- GaInO4Zn (space group P2/m), (N_O–N_O) defect complex, Ga and Zn ordered in rows, charge +1, spin 1/2, on the O site with 2 Ga and 2 Zn at a mean 1.99 Å and the O site with 2 Ga and 2 Zn at a mean 1.99 Å, about C2h symmetry, nucleus: Zn with 4 O at 1.97 to 2.25 Å and 1 N at 2.29 Å, 2.29 Å from the atom with the most spin, mean of 4 alike: DD-PBE0 on HSE06 geometries (remark: the isotropic part lacks core polarization) a_iso(⁶⁷Zn) 18.5 MHz, axial hyperfine parameter b(⁶⁷Zn) (where A∥ = a + 2b) 2.38 MHz
- wurtzite ZnO (space group P63mc), Cu on Zn's site next to N on O's site, charge +3, spin 1/2, about Cs symmetry, nucleus: Zn with 3 O at 1.91 Å, 3.16 Å from the atom with the most spin, mean of 2 alike: HSE06 hybrid DFT (remark: may be spin-contaminated; the isotropic part lacks core polarization) a_iso(⁶⁷Zn) 3.73 MHz, axial hyperfine parameter b(⁶⁷Zn) (where A∥ = a + 2b) 1.45 MHz
- rutile SnO2 (space group P42/mnm), Zn on Sn's site next to interstitial H, charge 0, spin 1/2, about C1 symmetry, nucleus: Zn with 4 O at 1.95 to 2.18 Å, part of the defect, 2.35 Å from the atom with the most spin: r²SCAN on HSE06 geometries (remark: the isotropic part lacks core polarization) a_iso(⁶⁷Zn) -4.11 MHz, axial hyperfine parameter b(⁶⁷Zn) (where A∥ = a + 2b) 0.17 MHz
- alpha-Al2O3 (space group R-3c), (Zn_Al–Si_Al) defect complex, charge -1, spin 1/2, about C1 symmetry, nucleus: Zn with 6 O at 1.92 to 2.20 Å, part of the defect, 3.48 Å from the atom with the most spin: HSE06 hybrid DFT (remark: this charge is never the stable one; the isotropic part lacks core polarization) a_iso(⁶⁷Zn) 6.80 MHz, axial hyperfine parameter b(⁶⁷Zn) (where A∥ = a + 2b) 0.26 MHz
- BN (space group F-43m), Zn on B's site, charge +1, spin 1, about C3v symmetry, nucleus: Zn with 4 N at 1.79 to 1.83 Å, part of the defect, 1.83 Å from the atom with the most spin: PBEsol on HSE06 geometries (remark: the isotropic part lacks core polarization) a_iso(⁶⁷Zn) -13.8 MHz, axial hyperfine parameter b(⁶⁷Zn) (where A∥ = a + 2b) -5.22 MHz